* α-cristobalite SiO2(101) surface with 4.9 single silanol groups per nm², C atom (bonded to 3 H and C; one of 6 alike) of intact adsorbed Ga(iPr)3, adsorbed at a surface density of 0.61 × 10¹⁴ per cm²: r²SCAN on r²SCAN+rVV10 geometries initial-state Bader charge of C (no core hole) 0.12 e, Bader charge of C with the core hole (hole charge included) -1.07 e, Bader electrons gained by the adsorbate upon core-hole creation (overestimates the charge transfer) 0.05, spread of the C 1s initial-state shifts across like atoms (highest minus lowest) 0.58 eV
* clean AlN(10-10), C atom (bonded to 2 H, C and Al; one of 2 alike) of intact adsorbed AlEt3, adsorbed at a surface density of 1.08 × 10¹⁴ per cm²: r²SCAN on r²SCAN+rVV10 geometries (remark: partly dissociated, with a bond stretched by over 18%; at best metastable, as a reacted form is lower) initial-state Bader charge of C (no core hole) -0.61 e, Bader charge of C with the core hole (hole charge included) -1.30 e, Bader electrons gained by the adsorbate upon core-hole creation (overestimates the charge transfer) 0.14, spread of the C 1s initial-state shifts across like atoms (highest minus lowest) 0.14 eV